Computed values

We ran PBEsol ΔSCF on r²SCAN+rVV10 geometries on a surface Hf atom (bonded to 4 O and 2 F, and to O of the adsorbate; 1.0 Å below the adsorbate-free surface's top heavy atom) beside intact adsorbed iPrOH on surface-fluorinated monoclinic HfO2(001) bearing 7.6 bridging fluorine atoms per square nanometer (0.95 nm⁻² coverage) (remark: its lab check passed, but had no case like this; one of several forms of this termination; the surface is metastable, as it has a lower form; its calibration, in a metal, may not carry over; less sure for a transition metal in a compound) and found that its binding energy E_b of the hafnium 4f7/2 level with respect to the vacuum level of the surface without adsorbates (calibrated to one measured line) is 22.27 eV.